r²SCAN+rVV10 gives an F atom (in F6Mo; bonded to Mo; accepting an H bond from O; one of 5 alike) of reacted MoF6 (split into F5Mo (on Ge) and F (on Si)) on (OH + H)/Si$_{0.5}$Ge$_{0.5}$(100) (Si–OH and Ge–H on each dimer, alternate sides of the row) (adsorbate coverage of 0.82 per nm²) (remark: one random arrangement of the alloy; other products may be lower) a bond distance R(F–Mo) of 1.89 Å, an accepted H-bond length (H···acceptor, O donor) of 1.87 Å and a vertical distance above the highest heavy atom of the adsorbate-free surface of 0.8 Å.